Relaxed structures from a DFT study of these cases:
- a regular Si-Si bond with added 2 H near the interface of SiO2 on Si0.75Ge0.25(001) strained to Si
- a regular Si-Si bond near the interface of SiO2 on Si0.75Ge0.25(001) strained to Si

They can include metastable forms and reference structures, such as a clean host or a free molecule. Learned potentials proposed many of the starting structures, and made any amorphous part.

A periodic cell (Ge20H8O69Si113, charge +4), relaxed in r2SCAN:
210
Lattice="10.8886 0 0 0 10.8886 0 0.5327 0.1803 30.2467" pbc="T T T"
O 2.813 8.214 0.135
O 8.339 2.71 0.244
Si 1.653 7.116 0.533
Si 1.268 1.289 0.64
Si 4.415 4.133 0.557
Si 3.949 9.333 0.562
Si 7.253 1.565 0.703
Si 7.44 7.371 0.704
Si 9.128 9.108 0.678
Si 9.453 3.792 0.797
Si 2.823 5.429 1.823
Si 2.823 0.056 1.925
Si 0.082 8.219 1.94
Si 5.582 8.208 1.916
Si 5.673 2.777 2.02
Si 8.31 5.534 1.951
Si 8.296 10.849 2.079
Si 0.07 2.622 2.152
Si 4.197 6.793 3.22
Si 4.207 1.414 3.281
Si 1.506 4.091 3.287
Si 9.693 6.821 3.345
Si 1.471 9.568 3.287
Si 6.987 4.154 3.354
Si 6.85 9.556 3.377
Si 9.613 1.301 3.469
Si 2.872 2.769 4.703
Ge 0.137 5.426 4.747
Ge 5.527 5.465 4.734
Si 2.861 8.185 4.653
Si 8.291 8.195 4.712
Ge 5.501 0.037 4.77
Si 8.299 2.767 4.778
Ge 0.122 10.828 4.824
Ge 1.509 1.403 6.127
Si 4.187 4.092 6.137
Ge 1.523 6.845 6.117
Ge 6.935 6.845 6.132
Si 4.15 9.518 6.12
Ge 6.918 1.413 6.159
Si 9.656 4.076 6.159
Si 9.608 9.492 6.173
Si 8.293 5.437 7.531
Si 2.858 5.457 7.547
Si 5.529 8.203 7.53
Si 10.998 8.166 7.545
Si 2.837 10.885 7.538
Si 11.004 2.734 7.558
Si 5.54 2.769 7.559
Si 8.284 10.897 7.552
Si 4.171 1.394 8.875
Si 9.622 1.389 8.916
Si 1.503 4.074 8.891
Si 6.938 4.093 8.909
Si 4.19 6.843 8.909
Si 9.636 6.802 8.884
Si 1.47 9.531 8.892
Si 6.91 9.536 8.887
Si 8.271 8.16 10.241
Si 2.866 2.752 10.294
Si 8.288 2.758 10.322
Ge 5.549 5.447 10.309
Ge 10.986 5.404 10.282
Si 2.838 8.213 10.295
Ge 5.525 10.917 10.271
Ge 10.979 10.881 10.307
Si 9.576 9.488 11.644
Ge 1.504 1.395 11.7
Ge 6.87 1.424 11.716
Si 4.199 4.079 11.721
Si 9.64 4.081 11.74
Ge 1.498 6.789 11.671
Ge 6.95 6.827 11.722
Si 4.172 9.578 11.687
Si 10.915 8.104 12.993
Si 5.53 8.228 13.035
Si 8.201 10.825 12.999
Si 11.024 2.743 13.108
Si 2.881 5.446 13.099
Si 8.294 5.429 13.146
Si 2.874 10.941 13.123
Si 5.526 2.791 13.19
Si 1.467 9.402 14.243
Si 9.536 1.319 14.283
Si 4.246 6.864 14.42
Si 6.841 9.55 14.442
Si 1.535 4.109 14.488
Si 9.619 6.832 14.505
Si 4.145 1.472 14.591
Si 6.955 4.109 14.574
Si 11.067 10.88 15.41
Si 2.786 8.179 15.728
Si 8.347 2.617 15.817
Si 8.203 8.202 15.81
Ge 10.965 5.425 15.883
Ge 5.689 5.67 15.918
Ge 5.519 10.926 15.894
Si 2.944 2.967 16.047
O 1.211 1.035 16.091
O 10.602 10.239 16.985
Si 10.077 3.586 17.075
Si 1.756 6.563 17.076
Si 3.939 9.619 17.117
Si 7.182 1.123 17.215
Si 4.108 4.577 17.22
Si 1.053 2.161 17.29
Si 9.1 9.56 17.411
Ge 6.904 7.112 17.532
O 2.91 5.619 17.74
H 10.988 10.861 17.73
H 3.008 10.535 17.842
O 8.193 10.835 17.805
O 6.607 1.983 18.459
H 9.723 3.851 18.481
O 4.896 4.018 18.521
O 0.547 1.14 18.578
O 1.085 7.234 18.631
Si 5.318 8.549 18.621
O 9.631 8.762 18.732
O 7.5 4.392 19.117
Si 6.229 3.377 19.185
O 9.603 6.202 19.288
H 1.791 7.273 19.312
Si 7.965 5.92 19.413
Si 10.441 7.558 19.425
O 5.89 9.858 19.425
O 4.696 7.525 19.742
Si 11.056 1.193 20.214
O 9.462 1.152 20.571
O 0.806 2.582 20.683
O 5.878 3.078 20.704
O 11.034 8.058 20.816
O 0.788 10.694 20.816
O 7.7 6.286 20.966
Si 5.678 10.403 20.951
O 4.672 0.766 21.08
O 3.3 2.971 21.274
Si 4.563 7.658 21.372
O 7.132 10.895 21.417
O 1.606 4.979 21.538
Si 4.734 2.316 21.558
Si 1.793 3.355 21.717
O 3.011 7.276 21.659
Si 11.003 9.475 21.672
Si 8.66 0.33 21.76
O 5.01 9.166 21.771
O 9.443 9.805 21.899
O 5.483 6.619 22.171
Si 6.984 6.084 22.429
Si 2.316 6.072 22.517
O 6.988 4.531 22.881
O 0.883 9.227 23.049
O 5.212 2.5 23.084
O 8.701 1.125 23.153
O 1.381 2.824 23.177
O 3.452 5.249 23.309
O 1.311 6.702 23.597
O 7.669 6.985 23.576
Si 6.209 3.507 23.884
H 1.791 3.184 23.971
Si 0.667 8.067 24.177
O 9.996 7.79 24.363
Si 8.116 1.241 24.662
O 7.219 2.588 24.738
O 5.335 4.417 24.895
Si 3.903 5.151 24.855
Si 8.588 7.241 24.89
O 7.248 10.797 25.039
O 2.735 4.233 25.508
O 4.017 6.622 25.502
O 1.319 8.535 25.556
O 9.373 1.429 25.66
O 8.76 5.832 25.686
O 7.982 8.378 25.875
O 5.463 8.853 25.875
H 2.747 10.594 25.972
Si 6.91 9.579 26.07
O 0.768 2.701 26.332
Si 4.556 7.701 26.588
Si 2.132 9.437 26.63
Si 10.165 2.243 26.801
Si 2.036 3.579 26.803
O 9.36 3.613 27.157
Si 8.975 5.194 27.158
O 3.286 8.46 27.255
O 3.113 2.624 27.534
O 5.278 4.175 27.615
O 6.942 10.228 27.568
O 5.409 6.861 27.698
O 1.634 4.781 27.801
O 1.113 9.971 27.778
O 5.378 1.474 27.944
O 10.178 6.036 27.885
O 7.607 5.372 27.999
O 10.345 1.207 28.051
Si 4.562 2.841 28.2
Si 6.024 5.472 28.259
Si 6.17 0.251 28.649
Si 0.578 5.551 28.733
Si 11.01 10.789 28.747
O 9.893 9.765 29.364
O 1.377 6.763 29.463
H 7.685 7.308 29.522
O 5.134 10.202 29.487
O 7.236 0.938 29.661
O 4.403 3.138 29.8
O 10.92 4.503 29.838
H 2.323 2.412 29.896
O 5.77 5.394 29.882
O 0.905 0.36 30.096

A periodic cell (Ge20H8O69Si113, charge +2), relaxed in r2SCAN:
210
Lattice="10.8886 0 0 0 10.8886 0 0.5327 0.1803 30.2467" pbc="T T T"
O 2.823 8.211 0.148
O 8.335 2.723 0.239
Si 4.41 4.128 0.614
Si 1.666 7.115 0.584
Si 3.945 9.331 0.621
Si 1.29 1.29 0.693
Si 7.258 1.576 0.744
Si 9.15 9.113 0.744
Si 9.449 3.791 0.829
Si 7.46 7.389 0.752
Si 2.824 5.431 1.833
Si 5.591 8.219 1.935
Si 2.84 0.059 1.956
Si 5.693 2.787 2.034
Si 8.332 5.54 1.96
Si 0.108 8.22 1.959
Si 8.302 10.867 2.085
Si 0.058 2.62 2.166
Si 4.213 6.793 3.249
Si 4.226 1.426 3.309
Si 1.511 4.089 3.303
Si 1.484 9.578 3.331
Si 7.008 4.168 3.384
Si 9.711 6.825 3.366
Si 6.862 9.57 3.397
Si 9.623 1.296 3.511
Si 2.885 8.198 4.641
Si 2.891 2.785 4.694
Ge 0.153 5.433 4.746
Ge 5.546 5.469 4.732
Si 8.311 8.211 4.699
Ge 5.521 0.047 4.773
Si 8.325 2.781 4.768
Ge 0.143 10.846 4.833
Ge 1.536 1.43 6.143
Si 4.202 4.104 6.144
Ge 1.547 6.861 6.113
Ge 6.957 6.865 6.133
Si 4.169 9.529 6.127
Ge 6.943 1.435 6.16
Si 9.674 4.088 6.168
Si 9.629 9.501 6.177
Si 5.562 2.784 7.535
Si 2.882 5.481 7.524
Si 8.317 5.46 7.513
Si 5.562 8.227 7.515
Si 11.018 8.175 7.523
Si 2.861 10.904 7.52
Si 8.319 10.919 7.523
Si 0.147 2.769 7.552
Si 4.201 1.413 8.862
Si 9.659 1.407 8.899
Si 1.524 4.128 8.896
Si 6.961 4.111 8.887
Si 9.662 6.82 8.883
Si 4.217 6.863 8.892
Si 1.492 9.543 8.871
Si 6.953 9.567 8.87
Ge 5.576 0.061 10.237
Si 8.313 8.197 10.222
Si 2.895 2.786 10.25
Si 8.324 2.783 10.277
Ge 5.584 5.472 10.272
Ge 11.016 5.458 10.303
Si 2.864 8.233 10.258
Ge 11.008 10.89 10.277
Ge 1.544 1.412 11.648
Si 9.616 9.515 11.647
Si 4.226 9.589 11.622
Ge 6.929 1.451 11.692
Si 4.226 4.112 11.678
Si 9.655 4.097 11.716
Ge 1.52 6.877 11.709
Ge 6.986 6.856 11.686
Si 2.975 0.097 13.029
Si 11.04 2.726 13.05
Si 5.554 8.244 12.989
Si 8.234 10.839 12.996
Si 5.584 2.843 13.122
Si 2.904 5.465 13.06
Si 8.343 5.484 13.109
Si 10.972 8.238 13.078
Si 9.564 1.332 14.296
Si 1.565 9.615 14.289
Si 1.543 4.08 14.394
Si 4.241 6.912 14.372
Si 6.862 9.546 14.421
Si 4.254 1.471 14.501
Si 6.957 4.196 14.514
Si 9.67 6.853 14.509
Si 0.31 0.252 15.535
Si 8.322 2.704 15.737
Si 2.799 8.205 15.718
Ge 11.07 5.418 15.819
Si 8.176 8.165 15.801
Si 3.028 2.96 15.877
Ge 5.672 5.726 15.877
Ge 5.562 10.925 15.891
H 0.447 9.181 16.898
O 10.734 9.955 16.878
Si 10.024 3.659 17.023
Si 7.246 1.178 17.143
Si 0.686 1.924 17.141
Si 4.095 4.61 17.141
Si 1.729 6.622 17.123
Si 3.965 9.626 17.121
O 2.26 2.279 17.232
Si 9.089 9.526 17.37
Ge 6.876 7.118 17.535
O 8.403 10.961 17.648
O 2.902 5.625 17.707
H 2.997 10.55 17.793
O 0.89 7.407 18.316
O 6.7 1.976 18.449
O 4.907 3.959 18.394
H 11.175 10.966 18.435
H 9.721 3.881 18.45
O 11.184 1.027 18.663
Si 5.323 8.556 18.653
O 9.552 8.815 18.754
Si 6.23 3.374 19.122
O 7.483 4.412 19.109
O 9.575 6.23 19.262
Si 10.485 7.568 19.293
Si 7.956 5.943 19.413
O 5.955 9.837 19.479
O 4.716 7.529 19.777
Si 10.919 1.202 20.388
O 5.819 3.088 20.633
O 9.347 1.18 20.728
O 0.744 2.587 20.667
O 11.017 8.046 20.735
O 0.69 10.697 20.871
O 4.629 0.767 21.021
O 7.68 6.275 20.977
Si 5.635 10.397 20.981
O 3.249 2.958 21.24
Si 4.533 7.657 21.396
Si 4.697 2.317 21.5
O 1.565 4.973 21.554
Si 10.923 9.392 21.645
O 7.04 10.906 21.57
Si 1.759 3.359 21.707
O 2.998 7.274 21.719
O 4.935 9.181 21.795
Si 8.584 0.259 21.878
O 9.357 9.725 21.869
O 5.474 6.639 22.206
Si 6.968 6.075 22.438
Si 2.283 6.066 22.532
O 6.952 4.514 22.872
O 5.184 2.488 23.025
O 0.804 9.182 23.026
O 1.341 2.781 23.148
O 8.739 0.997 23.284
O 3.41 5.221 23.319
O 1.265 6.677 23.613
O 7.665 6.947 23.601
Si 6.171 3.479 23.861
H 1.718 3.135 23.962
Si 0.631 8.05 24.189
O 9.964 7.785 24.416
O 7.181 2.55 24.704
Si 8.08 1.205 24.753
O 5.29 4.363 24.882
Si 3.866 5.116 24.867
Si 8.56 7.216 24.932
O 7.19 10.779 25.116
O 2.694 4.203 25.513
O 4.002 6.584 25.515
O 1.32 8.559 25.53
O 8.752 5.813 25.726
O 9.311 1.434 25.765
O 7.933 8.351 25.905
O 5.419 8.829 25.916
H 2.775 10.572 26.013
Si 6.863 9.549 26.141
O 0.743 2.69 26.374
Si 4.518 7.663 26.62
Si 2.116 9.427 26.65
Si 2.017 3.572 26.84
Si 10.146 2.244 26.886
O 9.348 3.62 27.217
Si 8.972 5.202 27.217
O 3.234 8.408 27.269
O 3.112 2.631 27.556
O 5.288 4.16 27.632
O 6.912 10.196 27.629
O 5.38 6.835 27.719
O 1.621 4.795 27.806
O 1.076 9.971 27.762
O 10.181 6.048 27.917
O 5.367 1.461 27.959
O 7.595 5.392 28.03
O 10.347 1.208 28.118
Si 4.563 2.834 28.237
Si 6.012 5.459 28.305
Si 6.154 0.251 28.707
Si 0.581 5.555 28.779
Si 11.022 10.78 28.8
O 9.914 9.762 29.412
O 1.386 6.76 29.497
O 5.109 10.213 29.529
H 7.709 7.336 29.564
O 7.23 0.953 29.684
O 4.415 3.137 29.825
O 10.921 4.483 29.848
O 5.759 5.388 29.912
H 2.336 2.423 29.953
O 0.976 0.344 30.1

A periodic cell (Ge20H8O69Si113, charge +2), relaxed in r2SCAN:
210
Lattice="10.8886 0 0 0 10.8886 0 0.5327 0.1803 30.2467" pbc="T T T"
O 8.338 2.716 0.247
O 2.822 8.203 0.152
Si 4.41 4.12 0.635
Si 1.664 7.108 0.587
Si 3.941 9.326 0.626
Si 1.289 1.287 0.71
Si 9.145 9.106 0.741
Si 7.26 1.573 0.757
Si 9.454 3.787 0.826
Si 7.458 7.381 0.751
Si 2.821 5.423 1.839
Si 5.59 8.21 1.933
Si 2.836 0.047 1.966
Si 5.692 2.775 2.048
Si 8.331 5.531 1.957
Si 0.102 8.209 1.957
Si 8.301 10.856 2.088
Si 0.061 2.623 2.172
Si 4.214 6.782 3.247
Si 4.226 1.409 3.316
Si 1.514 4.081 3.312
Si 1.479 9.559 3.331
Si 7.011 4.157 3.386
Si 9.71 6.811 3.365
Si 6.862 9.556 3.398
Si 9.627 1.285 3.506
Si 2.881 8.179 4.638
Si 2.889 2.767 4.699
Ge 0.149 5.418 4.748
Ge 5.544 5.452 4.728
Si 8.308 8.192 4.697
Si 8.324 2.762 4.764
Ge 0.136 10.826 4.827
Ge 5.518 10.916 4.777
Ge 1.534 1.398 6.135
Si 4.205 4.084 6.142
Ge 1.548 6.84 6.112
Ge 6.955 6.843 6.13
Si 4.166 9.504 6.124
Ge 6.944 1.415 6.157
Si 9.674 4.064 6.164
Si 9.622 9.483 6.175
Si 0.138 2.726 7.538
Si 5.564 2.762 7.531
Si 8.314 5.433 7.504
Si 2.88 5.453 7.521
Si 5.554 8.197 7.51
Si 11.019 8.16 7.512
Si 2.86 10.877 7.517
Si 8.303 10.89 7.526
Si 4.205 1.384 8.854
Si 9.649 1.372 8.897
Si 1.526 4.071 8.869
Si 6.962 4.085 8.885
Si 4.215 6.834 8.892
Si 9.662 6.799 8.858
Si 1.495 9.516 8.871
Si 6.928 9.537 8.873
Si 2.898 2.744 10.243
Ge 11.012 5.406 10.238
Si 8.303 8.165 10.198
Si 8.313 2.744 10.276
Ge 5.583 5.442 10.27
Si 2.865 8.202 10.261
Ge 5.545 10.913 10.254
Ge 11.005 10.859 10.272
Ge 1.547 1.372 11.644
Ge 1.523 6.78 11.647
Si 9.608 9.472 11.622
Ge 6.912 1.411 11.698
Si 4.231 4.069 11.669
Si 9.666 4.076 11.674
Ge 6.987 6.833 11.676
Si 4.191 9.566 11.665
Si 11.077 2.75 13.002
Si 2.926 5.432 13.045
Si 10.929 8.081 12.976
Si 5.579 8.238 12.989
Si 8.261 10.82 12.989
Si 5.545 2.787 13.139
Si 8.336 5.426 13.074
Si 2.878 10.915 13.099
Si 9.633 1.36 14.217
Si 1.447 9.405 14.247
Si 4.273 6.885 14.348
Si 1.574 4.061 14.396
Si 6.907 9.526 14.432
Si 4.193 1.423 14.537
Si 6.97 4.144 14.487
Si 9.653 6.775 14.487
Si 10.835 10.687 15.442
Si 8.347 2.648 15.69
Si 2.796 8.138 15.683
Ge 11.102 5.399 15.81
Ge 5.737 5.723 15.835
Si 8.216 8.111 15.826
Si 3.033 2.972 15.933
Ge 5.587 10.925 15.881
O 1.065 0.695 16.45
H 1.883 0.218 16.749
Si 9.32 9.759 16.935
Si 10.038 3.625 16.963
Si 3.975 9.6 17.043
Si 4.205 4.585 17.105
Si 1.821 6.551 17.116
Si 7.276 1.17 17.15
O 2.292 2.524 17.42
Si 0.753 2.038 17.514
Ge 6.842 7.169 17.532
O 8.37 10.897 17.625
O 3.012 5.578 17.675
H 3.006 10.562 17.701
H 9.686 3.94 18.366
O 5.022 3.958 18.361
O 1.107 7.223 18.439
O 10.147 9.132 18.428
O 6.83 2.012 18.467
Si 5.29 8.604 18.65
O 11.154 1.175 18.798
H 10.592 9.896 18.853
Si 6.33 3.405 19.131
O 7.556 4.485 19.139
O 9.521 6.527 19.114
Si 10.677 7.623 19.231
Si 7.947 6.05 19.399
O 5.902 9.893 19.469
O 4.684 7.577 19.77
Si 10.91 1.279 20.419
O 5.87 3.116 20.628
O 11.027 8.182 20.678
O 9.328 1.216 20.769
O 0.71 2.643 20.863
O 4.63 0.822 21.037
O 7.768 6.336 20.987
Si 5.62 10.441 20.986
O 0.678 10.771 20.951
O 3.278 3.03 21.227
Si 4.537 7.693 21.395
Si 4.72 2.378 21.495
O 1.583 5.009 21.638
O 7.033 10.921 21.573
Si 10.922 9.467 21.689
Si 1.807 3.396 21.801
O 3.014 7.307 21.755
O 4.928 9.219 21.798
Si 8.574 0.287 21.893
O 9.342 9.743 21.881
O 5.515 6.671 22.154
Si 7.007 6.121 22.43
Si 2.321 6.1 22.59
O 6.988 4.562 22.87
O 5.206 2.556 23.022
O 0.798 9.183 23.053
O 8.732 0.992 23.315
O 1.526 2.828 23.276
O 3.47 5.268 23.357
O 7.669 6.994 23.611
O 1.319 6.709 23.686
Si 6.206 3.527 23.864
H 1.945 3.215 24.055
Si 0.643 8.07 24.234
O 9.981 7.774 24.444
O 7.204 2.586 24.706
Si 8.075 1.224 24.777
O 5.345 4.409 24.905
Si 3.908 5.136 24.907
Si 8.561 7.238 24.95
O 7.165 10.814 25.147
O 2.741 4.194 25.53
O 4.007 6.594 25.574
O 1.312 8.61 25.571
O 8.725 5.832 25.742
O 9.308 1.437 25.79
O 7.948 8.387 25.913
O 5.425 8.837 25.946
H 2.801 10.6 26.05
Si 6.864 9.57 26.162
O 0.748 2.7 26.385
Si 4.526 7.681 26.667
Si 2.131 9.461 26.686
Si 2.024 3.577 26.848
Si 10.151 2.256 26.898
O 9.351 3.633 27.219
Si 8.964 5.211 27.226
O 3.24 8.432 27.304
O 3.106 2.634 27.582
O 5.271 4.177 27.652
O 6.917 10.203 27.653
O 1.621 4.813 27.794
O 5.388 6.855 27.767
O 1.098 10.008 27.801
O 10.175 6.057 27.923
O 5.369 1.471 27.968
O 7.591 5.386 28.049
O 10.351 1.228 28.139
Si 4.56 2.839 28.254
Si 6.011 5.465 28.332
Si 6.149 0.259 28.722
Si 0.578 5.558 28.777
Si 11.015 10.797 28.824
O 9.906 9.763 29.411
O 1.384 6.758 29.5
O 5.098 10.221 29.536
H 7.708 7.329 29.563
O 7.223 0.957 29.699
O 4.416 3.132 29.843
O 10.922 4.476 29.839
O 5.766 5.381 29.939
H 2.339 2.398 29.952
O 0.939 0.349 30.146

A periodic cell (Ge20H8O69Si113, charge +2), relaxed in r2SCAN:
210
Lattice="10.8886 0 0 0 10.8886 0 0.5327 0.1803 30.2467" pbc="T T T"
O 2.818 8.198 0.16
O 8.331 2.71 0.25
Si 4.399 4.113 0.635
Si 1.661 7.102 0.596
Si 3.939 9.319 0.633
Si 1.287 1.273 0.713
Si 9.139 9.099 0.748
Si 7.253 1.566 0.76
Si 9.447 3.78 0.832
Si 7.45 7.375 0.759
Si 2.813 5.416 1.847
Si 5.583 8.202 1.944
Si 2.833 0.04 1.975
Si 5.682 2.768 2.049
Si 8.323 5.523 1.964
Si 0.095 8.202 1.965
Si 8.291 10.849 2.093
Si 0.053 2.611 2.174
Si 4.218 1.405 3.325
Si 1.503 4.073 3.317
Si 4.204 6.776 3.257
Si 1.469 9.554 3.339
Si 6.999 4.151 3.391
Si 9.7 6.805 3.373
Si 6.853 9.551 3.407
Si 9.615 1.279 3.511
Si 2.87 8.173 4.648
Si 2.877 2.762 4.707
Ge 5.533 5.445 4.737
Si 8.297 8.187 4.706
Si 8.312 2.757 4.772
Ge 0.139 5.41 4.756
Ge 0.122 10.821 4.834
Ge 5.508 10.91 4.786
Ge 1.517 1.395 6.143
Ge 1.534 6.835 6.122
Ge 6.942 6.839 6.138
Si 4.152 9.501 6.135
Ge 6.93 1.411 6.168
Si 4.191 4.08 6.152
Si 9.66 4.059 6.174
Si 9.609 9.479 6.186
Si 11.013 2.723 7.55
Si 5.549 2.758 7.542
Si 2.866 5.449 7.533
Si 8.299 5.43 7.514
Si 5.539 8.192 7.52
Si 11.005 8.156 7.523
Si 2.84 10.874 7.525
Si 8.287 10.886 7.539
Si 4.18 1.385 8.86
Si 9.632 1.368 8.907
Si 1.511 4.07 8.884
Si 6.946 4.084 8.896
Si 4.2 6.831 8.904
Si 9.646 6.797 8.868
Si 1.479 9.512 8.886
Si 6.909 9.533 8.887
Si 8.289 8.162 10.211
Si 2.883 2.745 10.261
Si 8.296 2.743 10.286
Ge 5.565 5.438 10.285
Ge 10.997 5.408 10.251
Si 2.849 8.196 10.278
Ge 5.509 10.906 10.257
Ge 10.987 10.857 10.284
Si 9.592 9.467 11.637
Ge 1.525 1.374 11.658
Ge 6.872 1.412 11.687
Si 4.212 4.074 11.694
Si 9.653 4.074 11.686
Ge 1.507 6.779 11.668
Ge 6.97 6.831 11.691
Si 4.162 9.569 11.688
Si 11.06 2.753 13.021
Si 10.923 8.087 13
Si 5.558 8.235 13.004
Si 8.215 10.822 12.967
Si 2.9 5.43 13.078
Si 8.321 5.421 13.088
Si 2.831 10.906 13.124
Si 5.526 2.776 13.154
Si 9.585 1.344 14.181
Si 1.398 9.416 14.307
Si 1.562 4.047 14.437
Si 4.248 6.9 14.372
Si 6.896 9.533 14.439
Si 4.144 1.431 14.539
Si 6.961 4.129 14.502
Si 9.658 6.758 14.493
Si 10.857 10.812 15.485
Si 8.417 2.679 15.698
Si 2.795 8.177 15.72
Ge 11.086 5.388 15.847
Ge 5.72 5.712 15.831
Si 8.226 8.111 15.818
Ge 5.52 10.908 15.863
Si 3.01 2.944 15.99
O 1.02 0.829 16.34
Si 9.369 9.737 16.92
Si 7.156 1.279 17.051
Si 10.094 3.6 17.054
Si 4.183 4.591 17.117
Si 1.816 6.571 17.117
Si 3.929 9.644 17.128
Si 0.797 1.944 17.493
O 2.309 2.542 17.49
Ge 6.861 7.145 17.51
O 3.006 5.601 17.681
H 3.013 10.581 17.836
O 8.196 10.81 17.751
O 6.777 2.053 18.424
O 5.011 4.025 18.401
H 9.65 3.966 18.413
O 1.117 7.252 18.447
O 10.176 9.185 18.44
H 7.632 10.383 18.453
Si 5.332 8.586 18.611
H 10.733 9.946 18.739
O 11.173 1.052 18.782
Si 6.325 3.454 19.131
O 7.569 4.506 19.137
O 9.527 6.589 19.14
Si 10.704 7.662 19.252
Si 7.962 6.071 19.405
O 6.092 9.85 19.43
O 4.739 7.585 19.761
Si 10.97 1.266 20.396
O 5.911 3.133 20.633
O 11.079 8.223 20.69
O 9.387 1.22 20.77
O 0.765 2.659 20.76
O 4.715 0.816 20.943
Si 5.71 10.439 20.939
O 7.779 6.33 20.998
O 0.752 10.81 21.032
O 3.317 2.996 21.22
Si 4.577 7.704 21.381
Si 4.765 2.358 21.471
O 7.105 10.935 21.542
O 1.649 5.019 21.568
Si 1.836 3.401 21.736
O 3.051 7.33 21.747
O 4.991 9.235 21.743
Si 10.982 9.492 21.723
Si 8.638 0.308 21.908
O 9.398 9.762 21.909
O 5.535 6.685 22.165
Si 7.019 6.114 22.441
Si 2.354 6.103 22.554
O 6.981 4.555 22.883
O 5.247 2.503 23.003
O 0.834 9.178 23.092
O 1.492 2.85 23.207
O 8.754 1.017 23.326
O 3.488 5.267 23.338
O 1.325 6.686 23.64
O 7.685 6.983 23.622
Si 6.207 3.502 23.864
H 1.895 3.227 23.999
Si 0.663 8.033 24.239
O 10.001 7.742 24.45
O 7.21 2.579 24.722
Si 8.085 1.221 24.789
O 5.319 4.36 24.9
Si 3.902 5.125 24.894
Si 8.576 7.224 24.962
O 7.181 10.801 25.14
O 2.714 4.208 25.513
O 4.026 6.58 25.566
O 1.335 8.531 25.591
O 9.311 1.424 25.81
O 8.723 5.817 25.756
O 7.97 8.383 25.917
O 5.444 8.819 25.934
H 2.78 10.563 26.034
Si 6.877 9.561 26.16
O 0.75 2.691 26.381
Si 4.546 7.666 26.661
Si 2.135 9.421 26.691
Si 2.024 3.575 26.839
Si 10.161 2.244 26.911
O 9.361 3.621 27.234
Si 8.972 5.198 27.24
O 3.267 8.419 27.31
O 3.119 2.635 27.555
O 6.915 10.197 27.65
O 5.289 4.166 27.652
O 1.623 4.798 27.803
O 5.411 6.841 27.758
O 1.098 9.971 27.801
O 10.184 6.05 27.925
O 5.365 1.46 27.972
O 10.374 1.213 28.146
O 7.605 5.37 28.073
Si 4.563 2.834 28.249
Si 6.022 5.453 28.339
Si 6.148 0.249 28.725
Si 0.583 5.549 28.784
Si 11.025 10.773 28.828
O 9.906 9.752 29.416
O 1.388 6.75 29.504
O 5.101 10.21 29.543
H 7.697 7.327 29.571
O 7.224 0.949 29.698
O 4.402 3.132 29.836
O 10.918 4.472 29.847
H 2.33 2.384 29.949
O 5.758 5.375 29.943
O 0.957 0.319 30.146
